| Compound | Symmetry | Method | Volume-specific absorption cross-section σ_abs/V of a small sphere in H₂O (400–700 nm) [μm²/μm³] | Volume-specific absorption cross-section σ_abs/V of a small sphere in H₂O (700–1350 nm) [μm²/μm³] |
|---|---|---|---|---|
| PtPdMg | Pnma | r2SCAN meta-GGA | 18 | 5.1 |
| Ga2PtRuLa | P4/nmm | r2SCAN meta-GGA | 19 | 4.4 |
| Pt4NiCo | P4/mmm | r2SCAN meta-GGA | 13 | 2.8 |
| Sn4InMg8 | Pm-3m | r2SCAN meta-GGA | 7.9 | 5.3 |
| Au2KRbTe2 | P-3m1 | r2SCAN+rVV10 | 6.1 | 4.9 |
| HfTaMo14 | Cmmm | r2SCAN meta-GGA | 9.6 | 3.8 |
| Ti2PdCu | I4/mmm | r2SCAN meta-GGA | 19 | 5.5 |
| Al2Pd2MgCa | P-3m1 | r2SCAN meta-GGA | 31 | 3.2 |
| Li3Ag4Zn2 | P-3m1 | r2SCAN meta-GGA | 19 | 1.1 |
| TaNi6Zn | P4/mmm | r2SCAN meta-GGA | 11 | 2.4 |
| CuPd4Y2Sb3 | P-4m2 | r2SCAN meta-GGA | 20 | 7.8 |
| CuTiGeSi | P4/nmm | r2SCAN meta-GGA | 12 | 4.1 |